DFT results

Crystal; Symmetry; Method; Result; measured
KRu3O6; No. 2; r2SCAN+rVV10; heat of formation -1.3 eV/atom; -
cristobalite-type BAsO4; -; r2SCAN; "D_calc 3.63 g cm⁻³; energy relative to the most stable decomposition products -60 meV atom⁻¹; cohesive energy 5.23 eV/atom"; density 3.64 g/cm³